ordered AgGa0.5Al0.5 (C2/c, #15) by r²SCAN → cell volume per atom 16.6 A^3/atom
Rb2IBr8 (P-1, #2) by r2SCAN+rVV10 → cell volume per atom 35.6 A^3/atom
C10H10AgN3O5 (P-1, #2) by r2SCAN+rVV10 → cell volume per atom 9.7 A^3/atom
FeCm4OS6 (P63mc) by r²SCAN → cell volume per atom 20.4 A^3/atom
Sm3ReO7 (Amm2) by r²SCAN → cell volume per atom 13.7 A^3/atom
MnFe3Sb2(PO4)6 (P1, #1) by r2SCAN+U → cell volume per atom 13.1 A^3/atom
Ca6Ag2N (P21/c) by r²SCAN → cell volume per atom 28.2 A^3/atom
HfZr2Ni3Al3 (Amm2, #38) by r²SCAN → cell volume per atom 15.7 A^3/atom